First-principles data

crystal, case, method, remark, result
CH₃C(O)CHC(CH₂)O adsorbed on CoAl(110) exposing both Al and Co atoms, -, rev-vdW-DF2, this method missed its lab check, "E_form (ref. CH₄(g), H₂O(g), H₂(g)) 3.86 eV"
the gas-phase ion-pair formation e⁻ + Sn(allyl)2 → Sn(allyl)⁺ + allyl⁻ + e⁻, -, B2GP-PLYP-D3(BJ)//ωB97X-D3(BJ), not checked against measurements, thermochemical threshold at 0 K 7.71 eV
"a single Ti adatom on bare tetragonal W2N(001), of the β-Mo2N type", -, rev-vdW-DF2, "the same calculation in r2SCAN+rVV10 missed its lab check on barriers; the adatom is metastable, as it's lower once it enters or rearranges the surface; the surface is metastable, as it has a lower form", Ea for hopping along the fast-diffusion direction 0.800 eV
Mo(110) (clean surface), "F atom (bonded to 3 Mo of the surface; one of 3 alike) of reacted NF3 (split into N (on Mo) and 3 × F (on Mo)), coverage 0.89 per nm²", PBEsol ΔSCF on r2SCAN+rVV10 geometries, "its lab check passed, but had no case like this; other products may be lower", F 1s core-electron binding energy (CEBE) from EF on a scale anchored to one measured line 684.80 eV
the gas-phase ion-pair formation e⁻ + HfCl(OEt) → Hf(OEt)⁺ + Cl⁻ + e⁻, -, r2SCAN-D4//ωB97X-D3(BJ), not checked against measurements; the spin-orbit correction may lower a closed shell slightly too much, thermochemical threshold at 0 K 7.72 eV
gas-phase reaction WF5(NEt2) → WF5 + NEt2, -, ωB97M-V//PBE0-D3(BJ), "not checked against measurements; unsure, as CCSD(T) disagrees", "reaction enthalpy for bond cleavage at 298 K 286.1 kJ mol⁻¹; ΔrG (298 K, 1 bar) 222 kJ mol⁻¹; ΔrG (500 K, 1 bar) 179 kJ mol⁻¹; ΔrG (700 K, 1 bar) 137 kJ mol⁻¹"
amorphous In-Ga oxide (In:Ga = 1:2), "O atom (bonded to 2 In and 1 Ga; 3.78 Å from the defect) at an O vacancy holding one H (charge +1; as H on metal; the missing O was bonded to 2 In and 1 Ga; nearest metals Ga at 1.9 Å, In at 2.2 Å, In at 2.4 Å, Ga at 3.0 Å and Ga at 3.4 Å)", LAK on r2SCAN geometries, such values missed their lab check; a learned potential made the glass, C_Q(¹⁷O) 4.00 MHz
an isolated pair of neutral Mn and Fe atoms, "lowest electronic state found, positive if the Fe end is positive", scalar-relativistic r2SCAN, -, dipole moment at a separation of 0.5 Å -0.54 D; dipole moment at a separation of 0.6 Å -0.21 D; dipole moment at a separation of 0.7 Å -0.74 D; dipole moment at a separation of 0.8 Å -0.56 D; dipole moment at a separation of 0.9 Å -0.73 D; dipole moment at a separation of 1 Å -0.69 D
SiHClBr⁺ + F + 2e⁻ channel in electron ionization of gaseous SiHFClBr, -, ωB97M-V//ωB97X-D3(BJ), not checked against measurements, thermochemical threshold at 0 K 14.21 eV
gas-phase dissociation BH2(tBu)⁺ (rearranged) → BH(tBu)⁺ (rearranged) + H, -, ωB97M-V//ωB97X-D3(BJ), not checked against measurements, ΔE of dissociation at 0 K 1.07 eV
Zn_BV_N in an unsupported honeycomb BN monolayer (h-BN), -, r2SCAN+rVV10, -, stable charge state at midgap Fermi level 0.00 e
a-In-Ga-O (cation ratio In:Ga = 2:1), "In atom (neighbours O at 2.05, 2.06 and 2.11 Å; nearest metal In at 3.09 Å; 2.18 Å from the defect) at an O vacancy (charge +1; the missing O was bonded to 4 In; nearest metals In at 2.1 Å, In at 2.2 Å, In at 2.3 Å, In at 2.7 Å and Ga at 3.6 Å)", DFT (r2SCAN), not checked against measurements; a learned potential made the glass; this method's Ga and In couplings were 30 to 70% too small in two measured radicals; the isotropic part lacks core polarization; this form is never the stable one in HSE06, A_iso(¹¹⁵In) 1139 MHz; principal value of A(¹¹⁵In) with the smallest magnitude 1082 MHz; ¹¹⁵In hyperfine coupling tensor principal component (intermediate in magnitude) 1089 MHz; principal hyperfine parameter Aii of ¹¹⁵In (largest in magnitude) 1246 MHz